Q: What does r2SCAN give for ordered SrIr2Sb0.5As1.5 (space group P-4m2)?
A: The mean Bader charge (Sr) is 1.40 e, the mean Bader charge (Ir) is -0.78 e, the mean Bader charge (Sb) is 0.55 e and the mean Bader charge (As) is -0.08 e.

Q: What does r2SCAN give for ordered W1.5Mo1.5B2 (space group Amm2)?
A: The mean Bader charge (W) is 0.53 e, the mean Bader charge (Mo) is 0.74 e and the mean Bader charge (B) is -0.95 e.

Task: estimate the r2SCAN result for Ti6VBi (space group Amm2).
Answer: mean Bader charge (Ti) 0.41 e, mean Bader charge (V) -0.85 e and mean Bader charge (Bi) -1.60 e

Q: What does r2SCAN+rVV10 give for GaAlSe2 (space group C2/c)?
A: The mean Bader charge (Ga) is 0.58 e, the mean Bader charge (Al) is 2.22 e and the mean Bader charge (Se) is -1.40 e.

Q: What does r2SCAN give for intermetallic SrAl (space group Pmmn)?
A: The mean Bader charge (Sr) is 1.16 e and the mean Bader charge (Al) is -1.16 e.

Q: What does r2SCAN+rVV10 give for intermetallic Cs2Bi3 (space group Fmmm)?
A: The mean Bader charge (Cs) is 0.69 e and the mean Bader charge (Bi) is -0.46 e.

Task: estimate the r2SCAN result for intermetallic Fe3Co4 (space group Cm).
Answer: mean Bader charge (Fe) 0.17 e and mean Bader charge (Co) -0.13 e

Task: estimate the r2SCAN result for Y5Ta2C7 (yttrium tantalum carbide) (space group Cmmm).
Answer: mean Bader charge (Y) 1.72 e, mean Bader charge (Ta) 1.33 e and mean Bader charge (C) -1.61 e

Q: What does r2SCAN give for intermetallic Mg2IrPd (space group P4/mmm)?
A: The mean Bader charge (Mg) is 1.60 e, the mean Bader charge (Ir) is -1.90 e and the mean Bader charge (Pd) is -1.31 e.

Q: What does r2SCAN give for intermetallic Y6Ru5Zn (space group Cmmm)?
A: The mean Bader charge (Y) is 1.50 e, the mean Bader charge (Ru) is -1.63 e and the mean Bader charge (Zn) is -0.88 e.

Task: estimate the r2SCAN result for intermetallic La4RhPt (space group C2/c).
Answer: mean Bader charge (La) 1.04 e, mean Bader charge (Rh) -2.01 e and mean Bader charge (Pt) -2.17 e

Q: What does r2SCAN give for intermetallic TiFe2Al5 (space group I4/mmm)?
A: The mean Bader charge (Ti) is 0.86 e, the mean Bader charge (Fe) is -1.08 e and the mean Bader charge (Al) is 0.26 e.

Task: estimate the r2SCAN result for ordered BaPd2As1.5P0.5 (space group P-4m2).
Answer: mean Bader charge (Ba) 1.30 e, mean Bader charge (Pd) -0.28 e, mean Bader charge (As) -0.35 e and mean Bader charge (P) -0.42 e

Q: What does r2SCAN give for Hf5MnSn2 (space group I4/mcm)?
A: The mean Bader charge (Hf) is 1.02 e, the mean Bader charge (Mn) is -1.71 e and the mean Bader charge (Sn) is -1.70 e.

Task: estimate the r2SCAN+rVV10 result for RbKPdSe2 (space group Imm2).
Answer: mean Bader charge (Rb) 0.77 e, mean Bader charge (K) 0.80 e, mean Bader charge (Pd) 0.05 e and mean Bader charge (Se) -0.80 e

Task: estimate the r2SCAN+rVV10 result for ordered Rb1.5Na0.5S (space group Ibam).
Answer: mean Bader charge (Rb) 0.77 e, mean Bader charge (Na) 0.82 e and mean Bader charge (S) -1.56 e

Task: estimate the r2SCAN+rVV10 result for C9H6F3NOS (space group P21).
Answer: mean Bader charge (C) 0.36 e, mean Bader charge (H) 0.17 e, mean Bader charge (O) -1.18 e, mean Bader charge (N) -1.29 e, mean Bader charge (S) 0.29 e and mean Bader charge (F) -0.68 e

Task: estimate the r2SCAN+rVV10 result for Rb2MgBr4 (rubidium magnesium bromide) (space group P2_1/m).
Answer: mean Bader charge (Rb) 0.86 e, mean Bader charge (Mg) 1.68 e and mean Bader charge (Br) -0.85 e

Q: What does r2SCAN give for intermetallic La3Zn4Sn4 (space group Immm)?
A: The mean Bader charge (La) is 1.43 e, the mean Bader charge (Zn) is -0.27 e and the mean Bader charge (Sn) is -0.81 e.

Task: estimate the r2SCAN result for LaMnCuP2 (lanthanum manganese copper phosphide) (space group I-4m2).
Answer: mean Bader charge (La) 1.63 e, mean Bader charge (Mn) 0.82 e, mean Bader charge (Cu) 0.15 e and mean Bader charge (P) -1.30 e

Q: What does r2SCAN give for intermetallic TiW (space group P2_1/m)?
A: The mean Bader charge (Ti) is 1.03 e and the mean Bader charge (W) is -1.03 e.

Task: estimate the r2SCAN+rVV10 result for MgSc6Te8 (magnesium scandium telluride) (space group Fm-3m).
Answer: mean Bader charge (Mg) 1.64 e, mean Bader charge (Sc) 1.58 e and mean Bader charge (Te) -1.39 e

Q: What does r2SCAN give for intermetallic CoNi15Al4 (space group P4/mmm)?
A: The mean Bader charge (Co) is 0.25 e, the mean Bader charge (Ni) is -0.56 e and the mean Bader charge (Al) is 2.05 e.

Q: What does r2SCAN give for NaGd(NH2)4 (space group C2/c)?
A: The mean Bader charge (Na) is 0.87 e, the mean Bader charge (Gd) is 2.14 e, the mean Bader charge (N) is -1.40 e and the mean Bader charge (H) is 0.32 e.